Simulation summary

[r2SCAN, with faces that a learned potential relaxed and DFT didn't] Ti5Si3 in #193: formation energy of a 5 nm particle, from slabs that a learned potential relaxed and DFT didn't = -0.511 eV per atom
[DFT-HSE06] KClO2 in #63: calculated band gap = 3.97 eV
[DFT-r2SCAN] Pr2Ni2In in #127: shear modulus = 31 GPa, Young's modulus = 82 GPa
[DFT-r2SCAN] Hf8Sn7O28(CO4) in #69, (1 0 1) face (remark: perhaps lowered by a distortion): surface energy = 0.91 J/m²
[the study of adsorption in HSE06+D4 (starting from r2SCAN's structures)] ZnAl2O4 spinel(1 0 0) surface in #227: adsorption energy of F by HSE06+D4 = 1.249 eV
[DFT-HSE06] HgGa4P4Se in R3m: calculated band gap = 1.63 eV
[DFT-r2SCAN] MgAlBO4 in #62: energy of formation = -3.03 eV per atom
[DFT-r2SCAN] β-NaFeO2-type LiInS2: electronic permittivity by r2SCAN = 4.58
[DFT-r2SCAN] BeO in F-43m: density = 3.02 g/cm³, energy above competing phases = 7 meV/atom, cohesive energy = 6.27 eV/atom [measured: BeO (P63mc): density = 2.9 g/cm³ (ceramic, 99.5% BeO), cohesive energy = 283 kcal/mol, or 6.14 eV per atom (four-coordinate structure)]
[DFT-r2SCAN] Hf3Co2Zn3(0001) surface in #189: surface energy = 1.92 J/m²
[DFT-r2SCAN] Tb3Cu4Sn2Ge2 in #71: volume = 19.0 Å³ per atom
[r2SCAN+U] Y2CrSbO7 in Imma: calculated least direct gap = 2.66 eV
[r2SCAN+rVV10] Cs3HTe2 in #14: shear modulus = 5 GPa, Young's modulus = 12 GPa
[DFT-r2SCAN] DyPaO4 in P4/mmm, (101) surface (remark: 4f levels left out): ionization potential = 6.49 eV
[r2SCAN+rVV10] Ba2Cu2HfSe5 in #12: volume = 24.6 Å³ per atom
[DFT-HSE06] Y2ScN3 in P-3m1: net moment = 0.00 μB per atom
[DFT-r2SCAN] In2SeS2 in #109, neutral S vacancy defect, sulfur-rich environment: defect formation energy = 2.08 eV
[DFT-r2SCAN] Mo2Cr3C2 in C2/m: volume = 10.5 Å³ per atom
[r2SCAN+rVV10] corundum-type In2S3: net moment = 0.00 μB per atom
[G0W0 from r2SCAN (with r2SCAN's spin-orbit coupling added)] SbSiTe3 in #148: calculated least direct gap by G0W0 with spin-orbit coupling = 0.79 eV, calculated excess of the least direct gap over the band gap by G0W0 with spin-orbit coupling = 0.00 eV
[DFT-r2SCAN] Y31RuAg32 in #229: bulk modulus = 71 GPa
[G0W0 with spin-orbit coupling] Ag2BeSnTe4 in #82: calculated band gap = 1.02 eV
[DFT-r2SCAN] OsNb15N16 in #42: calculated band gap = 0.00 eV
[r2SCAN+rVV10] Tm2TeS2 in Immm: density = 6.22 g/cm³, energy above competing phases = 1 meV/atom